SrSc2FeO6 in #148
functional: DFT (PBEsol)
N(E) within ~0.2 eV of EF: 0.557 states/eV per atom
DOS spin polarization near EF: -100 %
largest local magnetic moment (spin contribution): 1.707 Bohr magnetons